Task: estimate the r²SCANh result for LiMgAs (F-43m, cubic).
Answer: magnetic moment 0.00 μB/atom

Task: estimate the r²SCAN+rVV10 result for Cs2ZrCl6 (Fm-3m, cubic).
Answer: magnetic moment 0.00 μB/atom

Task: estimate the r2SCAN result for LiMnO2 (Pmmn).
Answer: magnetic moment 0.00 μB/atom

Q: What does r2SCAN give for Ag2ZnMnO4 (P2/m, monoclinic)?
A: The magnetic moment is 0.00 μB/atom.